Calculated properties

orthorhombic MgSiN2 (Pna21) (biaxially strained by +0.8% in the (001) plane) was studied in PET-OMat-S (machine-learned potential), where its E_strained − E_unstrained equals 1.659 meV atom⁻¹ and its average in-plane stress (tensile positive) equals 3.026 GPa.

orthorhombic PtNiAl2 (Pmn21) (-1.5% [010] uniaxial strain) was studied in PET-MAD-S 1.6 (machine-learned potential), where its E_strained − E_unstrained equals 1.090 meV atom⁻¹ and its uniaxial stress (tension positive) equals -1.746 GPa.

Within LDA, KF (Fm-3m) (+2.4% biaxial strain in the (001) plane, other dimensions held) is found to have an E_strained − E_unstrained of 5.015 meV atom⁻¹ and an average in-plane stress (tensile positive) of 2.308 GPa.

rhombohedral MgZnO2 (R-3m) (biaxially strained by +0.75% in the (0001) plane) was studied in PBE, where its E_strained − E_unstrained equals 0.919 meV atom⁻¹ and its average in-plane stress (tensile positive) equals 2.461 GPa.

rutile TiO2 (P42/mnm) (biaxially strained by -3% in the (001) plane) was studied in PET-MAD-S 1.6 (machine-learned potential), where its E_strained − E_unstrained equals 22.70 meV atom⁻¹ and its average in-plane stress (tensile positive) equals -12.24 GPa.

Within PET-OMat-S (machine-learned potential), FeCoPtNi (Pmmm) (-1% uniaxial strain along [010]) is found to have an E_strained − E_unstrained of 0.525 meV atom⁻¹ and a uniaxial stress (tension positive) of -1.338 GPa.

Within EAM (force field), L10 AuAg (P4/mmm) (+0.5% biaxial strain in the (100) plane) is found to have an E_strained − E_unstrained of 0.488 meV atom⁻¹ and an average in-plane stress (tensile positive) of 0.929 GPa.

orthorhombic ZrTiO4 (Pmn21) (biaxially strained by +1.6% in the (010) plane) was studied in PET-OMat-S+D3(BJ) (machine-learned potential), where its E_strained − E_unstrained equals 5.197 meV atom⁻¹ and its average in-plane stress (tensile positive) equals 2.662 GPa.

Within CHGNet 0.3.0 (machine-learned potential), a two-dimensional crystal of TaWS4 (uniaxially strained by +4.5% along a shortest lattice vector) is found to have an E_strained − E_unstrained of 11.09 meV atom⁻¹ and a uniaxial membrane stress (negative in compression) of 2.506 N/m.

Within PET-MAD-S 1.6 (machine-learned potential), monoclinic YIn2N3 (C2/c) (ε_biax = -4.5% in the (001) plane, all other strains zero) is found to have an E_strained − E_unstrained of 75.66 meV atom⁻¹ and an average in-plane stress (tensile positive) of -22.87 GPa.

Within CHGNet 0.3.0 (machine-learned potential), trigonal Hf5NbC3N3 (P3m1) (biaxially strained by +0.5% in the (0001) plane) is found to have an E_strained − E_unstrained of 0.673 meV atom⁻¹ and an average in-plane stress (tensile positive) of 1.798 GPa.

Within MACE-MPA-0 (machine-learned potential), Li2TaNbO6 (C2) (-1.5% biaxial strain in the (001) plane) is found to have an E_strained − E_unstrained of 4.089 meV atom⁻¹ and an average in-plane stress (tensile positive) of -3.542 GPa.